Calculated properties

[ωB97X-D3(BJ)] gaseous W(PF3)4⁺, doublet, cation of: tetrakis(trifluorophosphine)tungsten: shortest W–P bond length (central atom to ligand) = 2.299 Å, longest center-to-ligand W–P distance = 2.389 Å, smallest ∠(P–W–P) = 86 degrees, maximum P-W-P angle = 178 degrees
[DD-PBE0 on HSE06 geometries] 4H-SiC [P63mc, No. 186], Ti-N pair (Ti_Si–N_i), 4H polytype, charge 0, spin 1/2, on the quasi-cubic site of Si, about Cs symmetry, nucleus: Si with 4 C at 1.85 to 1.90 Å, 4.14 Å from the atom with the most spin, mean of 2 alike (remark: the isotropic part lacks core polarization): isotropic HFCC of ²⁹Si = -9.49 MHz, ²⁹Si anisotropic HFCC A_aniso (A∥ = A_iso + 2A_aniso) = -1.55 MHz